Simulation summary

vdW-DF-cx gives Br substituting for Cu in LaCuO3 (R-3c) (1 in 8) an electronic DOS in a window of about ±0.4 eV centered on the Fermi energy of 0.215 states/eV per atom.

PBEsol predicts that Y5Ni2Te (Fmmm) has an electronic DOS in a window of about ±0.4 eV centered on the Fermi energy of 1.015 states/eV per atom.

r2SCAN gives a neutral V<sub>Zn</sub> center in cubic TiCoNiZn (F-43m) (calculated in a cell of 32 atoms) an electronic DOS in a window of about ±0.4 eV centered on the Fermi energy of 0.701 states/eV per atom.

PBEsol gives a Zn<sub>As</sub> center (3-fold site) in trigonal Ca<sub>3</sub>Cu<sub>2</sub>Mn<sub>2</sub>As<sub>4</sub> (P-3m1) (1 of 12 replaced) an electronic DOS in a window of about ±0.4 eV centered on the Fermi energy of 0.388 states/eV per atom, a spin polarisation in the vicinity of the Fermi level of -1.72 % and a largest local magnetic moment (spin contribution) of 3.452 Bohr magnetons.

rSCAN gives Hf4MoWPb2 (P4/mmm) an electronic DOS in a window of about ±0.4 eV centered on the Fermi energy of 0.463 states/eV per atom.

r2SCAN+SOC gives tetragonal Ca<sub>2</sub>Pt<sub>3</sub>AuGe<sub>4</sub> (P-4m2) an electronic DOS in a window of about ±0.4 eV centered on the Fermi energy of 0.392 states/eV per atom.

PBEsol predicts that Ti4Fe4Co3IrIn4 (P-43m) has an electronic DOS in a window of about ±0.4 eV centered on the Fermi energy of 0.530 states/eV per atom and a mixing energy relative to TiFeIrIn and TiFeCoIn in the F-43m structure of 3.216 meV per atom.

HSEsol gives a Cu<sub>Fe</sub> center in tetragonal WFePd<sub>6</sub> (P4/mmm) (1 of 4 replaced) (remark: doubtful: the cells may be in different spin or electronic states, so their differences needn't come from the stated change) an electronic DOS in a window of about ±0.4 eV centered on the Fermi energy of 0.282 states/eV per atom and a spin polarisation in the vicinity of the Fermi level of 7.82 %.

TM gives a neutral Ta vacancy (site 2 of 2) in Hf3Ta4C7 (C2/m) (42-atom cell) an electronic DOS in a window of about ±0.4 eV centered on the Fermi energy of 0.210 states/eV per atom.

r2SCAN predicts that tetragonal MoPt<sub>7</sub> (I4/mmm) has an electronic DOS in a window of about ±0.4 eV centered on the Fermi energy of 1.079 states/eV per atom.

HSE06 gives Pd substituting for Pt (next to 4 Pt and 8 Ti) in Ti5Pt3 (Cmmm) (1 in 12) an electronic DOS in a window of about ±0.4 eV centered on the Fermi energy of 0.742 states/eV per atom.

PBEsol gives rhombohedral MgHf<sub>2</sub>Rh<sub>4</sub>Zn (R-3m) (remark: doubtful) an electronic DOS in a window of about ±0.4 eV centered on the Fermi energy of 0.283 states/eV per atom.

PBEsol predicts that cubic Be<sub>3</sub>CuS<sub>4</sub> (P-43m) has an electronic DOS in a window of about ±0.4 eV centered on the Fermi energy of 0.506 states/eV per atom, a G<sub>VRH</sub> of 24.96 GPa, a Young's modulus (Voigt–Reuss–Hill average) of 68.87 GPa, a highest zone-center phonon frequency of the computed cell of 575.7 cm-1, a mixing energy relative to BeS and CuS in the F-43m structure of 75.09 meV per atom and a Poisson's ratio from the Hill-averaged bulk and shear moduli of 0.379.

r2SCAN+rVV10 gives a Sc<sub>Al</sub> center in trigonal Co<sub>2</sub>AlSi<sub>2</sub> (P-3m1) (1 of 9 replaced) an electronic DOS in a window of about ±0.4 eV centered on the Fermi energy of 0.334 states/eV per atom.

M11-L predicts that orthorhombic ScRu<sub>2</sub>As<sub>2</sub> (Fmmm) has an electronic DOS in a window of about ±0.4 eV centered on the Fermi energy of 0.467 states/eV per atom.

PBEsol predicts that monoclinic Ba<sub>4</sub>In<sub>4</sub>As<sub>3</sub>P (Pm) has an electronic DOS in a window of about ±0.4 eV centered on the Fermi energy of 0.220 states/eV per atom and a mixing energy relative to BaInP and BaInAs in the Pnma structure of 1.260 meV per atom.

r2SCAN+D3(BJ) gives a neutral Pd vacancy in SrZrPd2 (P4/mmm) (32-atom cell) an electronic DOS in a window of about ±0.4 eV centered on the Fermi energy of 0.606 states/eV per atom.

HSEsol predicts that a Ni<sub>Ag</sub> center (12-fold site) in tetragonal Ag<sub>3</sub>Cu<sub>4</sub> (I4/mmm) (1 of 15 replaced) has an electronic DOS in a window of about ±0.4 eV centered on the Fermi energy of 0.228 states/eV per atom.

r2SCAN predicts that an Ag<sub>Pd</sub> center (10-fold site) in tetragonal ordered PdGe<sub>0.5</sub>Si<sub>0.5</sub> (P4mm) (1 of 16 replaced) has an electronic DOS in a window of about ±0.4 eV centered on the Fermi energy of 0.300 states/eV per atom.

BEEF-vdW predicts that trigonal TiTaNb (P3m1) has an electronic DOS in a window of about ±0.4 eV centered on the Fermi energy of 1.477 states/eV per atom.

AM05 gives a neutral Si<sub>i</sub> center in hexagonal Ba<sub>5</sub>Ga<sub>5</sub>Si (P-6m2) (calculated in a cell of 33 atoms) an electronic DOS in a window of about ±0.4 eV centered on the Fermi energy of 0.443 states/eV per atom.

SOGGA gives a Ta<sub>Pu</sub> center in rhombohedral SrPuO<sub>4</sub> (R-3m) (25% Ta-doped) (remark: doubtful) an electronic DOS in a window of about ±0.4 eV centered on the Fermi energy of 0.430 states/eV per atom and a spin polarisation in the vicinity of the Fermi level of 99.47 %.

HSEsol predicts that rhombohedral Sc<sub>3</sub>BiN (R-3m) has an electronic DOS in a window of about ±0.4 eV centered on the Fermi energy of 0.669 states/eV per atom.

MS-PBEl predicts that Zn substituting for In in InSn (Pmmn) (25% Zn) has an electronic DOS in a window of about ±0.4 eV centered on the Fermi energy of 0.466 states/eV per atom.

r2SCAN predicts that rhombohedral Fe<sub>2</sub>TlSnO<sub>6</sub> (R3) has an electronic DOS in a window of about ±0.4 eV centered on the Fermi energy of 0.361 states/eV per atom, a spin polarisation in the vicinity of the Fermi level of -25.23 % and a largest local magnetic moment (spin contribution) of 3.913 Bohr magnetons.

r2SCAN predicts that Hf3InN2 (P63/mmc) has an electronic DOS in a window of about ±0.4 eV centered on the Fermi energy of 0.412 states/eV per atom.

HSE12s gives tetragonal Ni<sub>5</sub>InTe (P4/mmm) an electronic DOS in a window of about ±0.4 eV centered on the Fermi energy of 0.351 states/eV per atom.

HSE06 predicts that a neutral Nb<sub>Co</sub> center (site 1 of 2) in hexagonal TiNbCo<sub>6</sub> (P-6m2) (calculated in a cell of 24 atoms) has an electronic DOS in a window of about ±0.4 eV centered on the Fermi energy of 0.509 states/eV per atom.

r2SCAN+rVV10 predicts that hexagonal TaNi (P6<sub>3</sub>/mmc) has an electronic DOS in a window of about ±0.4 eV centered on the Fermi energy of 1.029 states/eV per atom.

HSE12 gives tetragonal YTi<sub>2</sub>Rh<sub>2</sub> (I4/mmm) an electronic DOS in a window of about ±0.4 eV centered on the Fermi energy of 0.673 states/eV per atom.

HSE06 predicts that H substituting for Ge (site 2 of 5) in Si6CGe5 (Pm) (1 in 20) has an electronic DOS in a window of about ±0.4 eV centered on the Fermi energy of 0.103 states/eV per atom.

AM05 gives monoclinic PdNiAu<sub>2</sub>Sn<sub>4</sub> (P2/m) an electronic DOS in a window of about ±0.4 eV centered on the Fermi energy of 0.422 states/eV per atom.